First-principles data

Crystal, Space group, Functional, Theoretical band gap [eV]
C14H12N2O6, "P21/c, #14", HSE06 hybrid DFT, 3.50
MnZr3Se6, "R-3, #148", HSE06 hybrid DFT, 0.00
K2Ag(CO3)2, "C2/m, #12", HSE06 hybrid DFT, 1.86
EuGdSe2, "R-3m, #166", HSE06 hybrid DFT, 0.00
RbGeCl5, "Imm2, #44", r2SCAN+rVV10, 3.16
InBrCl4, "C2/c, #15", HSE06 hybrid DFT, 3.78
AgGaI3Br, P1, HSE06 hybrid DFT, 3.47
Sr2MgSnO5, "Cmc21, #36", HSE06 hybrid DFT, 3.79
Bi3InS6, R3m, GW (G₀W₀@r2SCAN), 1.53
Na2NbOF5, "Cm, #8", HSE06 hybrid DFT, 6.31
Tl3YbSe3, "P21/m, #11", r2SCAN+rVV10, 0.00
Cu2SnSiAs4, "I-4, #82", HSE06 hybrid DFT, 0.00